DFT results

When cesium neodymium sulfide (CsNdS₂) [P6₃/mmc, no. 194] is calculated with r2SCAN, the r2SCAN-calculated ε_inf is 4.68.
When Hg2SiO4 [Fddd] is calculated with r2SCAN, the r2SCAN-calculated ε_inf is 4.09.